Computed values

Within BLYP, AlLuO$_{7}$Si$_{2}$ in C2, #5 is found to have an average electron effective mass of 0.46 m_0. Cd$_{6}$SSe$_{3}$Te$_{2}$ in P31m, #157 was studied in DFT-PBEsol, where its average electron effective mass equals 0.06 m_0. LaNiSb in F-43m was studied in DFT (r2SCAN), where its average electron effective mass equals 0.59 m_0. BGa$_{2}$InN$_{3}$P in Cm, #8 was studied in HISS, where its average electron effective mass equals 0.26 m_0. Within DFT (r2SCAN), BaHKO in P4/nmm, #129 is found to have an average electron effective mass of 0.60 m_0. Pt2AsP3 in P21 was studied in DFT (r2SCAN), where its average electron effective mass equals 0.19 m_0. FeLiO$_{3}$ in R$\bar{3}$, #148 was studied in DFT-PBEsol, where its average electron effective mass equals 2.65 m_0. Ba$_{5}$P$_{2}$Sb$_{2}$ in Cc, #9 was studied in r2SCAN+rVV10 (remark: doubtful), where its average electron effective mass equals 1.58 m_0. Within HSE06+D3(BJ), Sn2TeSe6 in P-31m is found to have an average electron effective mass of 0.34 m_0. Within DFT (r2SCAN), ordered Cd$_{0.4}$Zn$_{0.6}$Te in R3m, #160 is found to have an average electron effective mass of 0.10 m_0. HgMg$_{2}$Se$_{5}$Zn$_{2}$ in R3m, #160 was studied in DFT (r2SCAN), where its average electron effective mass equals 0.13 m_0. Within DFT (r2SCAN), MgCdZn2Se4 in Amm2 is found to have an average electron effective mass of 0.14 m_0.